DFT results

| crystal | space group | case | method | remark | result |
|---|---|---|---|---|---|
| SrTiO$_{3}$ | Imma | native O interstitial (O$_{i}$) | r²SCAN with HSE06 band edges | further charges may be stable; By its imaginary polar vibration the perfect crystal would distort at 0 K, and these numbers are for the undistorted form | emission FWHM at 300 K for hole capture in charge state -2 0.64 eV |
| pyrochlore La$_{2}$Hf$_{2}$O$_{7}$ | - | native La interstitial (La$_{i}$) | r²SCAN with HSE06 band edges | further charges may be stable | emission FWHM at 300 K for hole capture in charge state +2 0.54 eV |
| Li$_{2}$TaNbO$_{6}$ | R3 | F at the O position (F$_{O}$), 9b site (0.05, 0.34, 0.78) | HSE06 | further charges may be stable | emission FWHM at 300 K for hole capture in charge state 0 0.60 eV |
| LaCuOS | P4/nmm | La antisite on the Cu site (La$_{Cu}$) | r²SCAN with HSE06 band edges | further charges may be stable | emission FWHM at 300 K for hole capture in charge state +1 0.40 eV |